Simulation summary

Within DFT (PBE), a v<sub>W</sub> (q = 0) center in HfWO<sub>4</sub> (P4/mmm) (supercell size: 24 atoms) (remark: doubtful) is found to have a density of states within about 0.4 eV of the Fermi level of 0.305 states/eV per atom.

Within DFT (PBE), an Al<sub>Si</sub> center (next to 3 Ge and 1 Si) in SnSi<sub>3</sub>Ge<sub>4</sub> (P3m1) (1 in every 12 substituted) is found to have a density of states within about 0.4 eV of the Fermi level of 0.098 states/eV per atom.

Within DFT (PBEsol), a neutral B interstitial in TaB (Cmcm) (28-atom cell) is found to have a density of states within about 0.4 eV of the Fermi level of 0.231 states/eV per atom.

A N<sub>i</sub> (q = 0) center in dinickel boride (Ni<sub>2</sub>B) (I4/mcm) (supercell size: 24 atoms) was studied in DFT (r2SCAN), where its density of states within about 0.4 eV of the Fermi level equals 0.508 states/eV per atom.